First-principles data

amorphous TiO2 with 4.1 OH per nm², reaction [C6H6N]* + Ti(NMe2)4 → NMe2* + [C6H6N]Ti(NMe2)3 (Ti(NMe2)4 = tetrakis(dimethylamido)titanium) at a full inhibitor layer of aniline (bound by aniline + OH* → C6H6N* + H2O; 2.7 per nm²), less one molecule per cell,, 1.46 nm² cell; rev-vdW-DF2//r2SCAN+rVV10 (remark: not checked against measurements; one patch of a glass that a learned potential made); ΔE_rxn (separated reactants → adsorbed products) -0.77 eV; reaction energy between isolated reactants and isolated products -0.04 eV
surface step CH3CHCCCH2(ads) → CH3CCCCH2(ads) + H(ads) on CsCl-structured RuSi(110) with mixed Ru/Si termination; optB88-vdW//rev-vdW-DF2 (remark: not checked against measurements); ΔE_r (each adsorbed species calculated separately) 0.96 eV
pristine W(110), reaction [C2H6N]* + AlMe2(OiPr) → Me* + [C2H6N]AlMe(OiPr) (AlMe2(OiPr) = isopropoxodimethylaluminium) at a full inhibitor layer of bis(dimethylamino)dimethylsilane (bound by SiMe2(NMe2)2 → SiC4H12N* + C2H6N*; 1.3 per nm²), 1.48 nm² cell; rev-vdW-DF2//r2SCAN+rVV10 (remark: not checked against measurements; the separated products may be too high); reaction energy between isolated reactants and isolated products 0.75 eV
the reaction AlH3I* → AlH2I* + H* on Al/Sc-terminated Al3Sc(111); r2SCAN+rVV10//rev-vdW-DF2 (remark: this method puts whole depositions too far uphill; a pose with a barely broken bond is lower); ΔE_r (each adsorbed species calculated separately) -0.70 eV
surface decomposition of CHNH2* to CHNH* + H* on the Si termination of TaSi2(10-12); optB88-vdW//rev-vdW-DF2 (remark: not checked against measurements; the surface itself rearranges); ΔE_r (each adsorbed species calculated separately) -0.25 eV
on Mo(110), the step Mo(cyclo-CCHCHCHCH)(CH2CHCH2)(CO)2(a) → Mo(CH2CHCH2)(CO)2(a) + cyclo-CCHCHCHCH(a); r2SCAN+rVV10//rev-vdW-DF2 (remark: this method puts whole depositions too far uphill); ΔE_r (each adsorbed species calculated separately) -0.34 eV
reaction Ti(CH3)(Cp)* → Ti(Cp)* + CH3* on Si-terminated C54-TiSi2(111); RPBE//rev-vdW-DF2 (remark: this method puts whole depositions too far uphill); ΔE_r (each adsorbed species calculated separately) -1.34 eV
surface reaction CHCCHCHCHCHO_ads → CHCCHCCHCHO_ads + H_ads on single-crystal Ru(0001); RPBE//rev-vdW-DF2 (remark: not checked against measurements); ΔE_r (each adsorbed species calculated separately) -0.25 eV
surface reaction BH2_ads → BH_ads + H_ads on single-crystal Ir(111); r2SCAN+rVV10//rev-vdW-DF2 (remark: not checked against measurements); ΔE_r (each adsorbed species calculated separately) -0.36 eV
(0001) facet of LaF3, ligand transfer F* + Si(CH3)4 → CH3* + SiF(CH3)3, which hands CH3 to a top La atom (originally bonded to 9 F), 1.33 nm² cell; ωB97M-V//r2SCAN+rVV10 (remark: not checked against measurements; other bonds change too); ΔE (separated reactants → separated products) 1.35 eV; energy of reaction from the isolated reactants to the adsorbed products, without desorption 1.30 eV
F-covered Nb(110) (7.3 F atoms per nm² on the terrace), etch step *NbF3 + *F → NbF4(g) (the Nb is an adatom, and takes F from the terrace), 1.23 nm² cell; RPBE//r2SCAN+rVV10 (remark: not checked against measurements); surface reaction energy before product desorption -0.06 eV; E(adsorbed product, lowest form found) − E(reactant state) -0.38 eV
a-SiO2 slab with 4.1 OH per nm² following Mo(CO)6 → Mo(CO)5(ads) + CO(g), reaction Mo(CO)5* + H2 → Mo(CO)4(H2)* + CO, 1.45 nm² cell; optB88-vdW//r2SCAN+rVV10 (remark: not checked against measurements; one patch of a glass that a learned potential made; the slab has a lower form); ΔE_rxn (separated reactants → adsorbed products) 0.83 eV; reaction energy between isolated reactants and isolated products 1.02 eV; product desorption energy 0.18 eV